Crystal; Symmetry; Case; Theory; Remark; Result
GeGaSbTe4; R3m; -; DFT (r2SCAN); -; calculated bandgap energy 0.0 eV
Ga3FeO6; R3; -; PET-OMat-S (machine-learned potential); -; ΔE_mix vs. R3̄c Fe₂O₃ and R3̄c Ga₂O₃ -5.078 meV per atom
PbCdS2O6; Pm; -; MACE-MPA-0 (machine-learned potential); -; formation energy from the elements -1.4 eV per atom
KHg2; -; (110) film, about 9 Å thick, with Zn for the outermost Hg; WC; doubtful; N(E) within ~0.2 eV of E_F 0.379 states/eV per atom